First-principles data

Q: What does HSE06 give for an In atom (bonded to 6 O at 2.07 to 2.38 Å; 4.7 Å into the amorphous In3GaZn2O8 from the interface) in a stack of a-HfO2 on a-In3GaZn2O8 (remark: one small model of the interface)?
A: The ground-state intrinsic atomic orbital (IAO) charge on the indium atom is 1.21 e.

Q: What does HSE06 give for an In atom (bonded to 5 O at 2.06 to 2.22 Å; 2.2 Å from the defect's centre; 1.0 Å into the amorphous InGa3Zn2O8 from the interface) at an O vacancy (charge +2; 2.5 Å into the amorphous InGa3Zn2O8 from the interface) in a stack of amorphous HfO2 on amorphous InGa3Zn2O8 (remark: one small model of the interface; includes a wider rearrangement of the stack)?
A: The ground-state intrinsic atomic orbital (IAO) charge on the indium atom is 1.19 e.

Task: estimate the HSE06 result for an In atom (bonded to 5 O at 2.07 to 2.28 Å; 5.5 Å into the amorphous InGaZnO4 from the interface) in a stack of a-HfO2 on a-InGaZnO4 (remark: one small model of the interface).
Answer: ground-state intrinsic atomic orbital (IAO) charge on the indium atom 1.15 e